InGaZnO4 (amorphous), Ga atom (neighbours O at 1.79, 1.82, 1.94 and 2.06 Å; nearest metal Ga at 2.90 Å; 2.28 Å from the defect) at an O vacancy (charge +2; the missing O was bonded to 2 Ga and 1 Zn; nearest metals Zn at 1.6 Å, Ga at 2.3 Å, Ga at 2.3 Å, Ga at 2.6 Å and Ga at 3.2 Å) by LAK ΔSCF on r²SCAN geometries (remark: not checked against measurements; a learned potential made the glass; without the cell's charged background, about 0.2 eV higher per unit of positive charge) => XPS chemical shift ΔEb of the Ga 2p level relative to its mean in the defect-free film 0.81 eV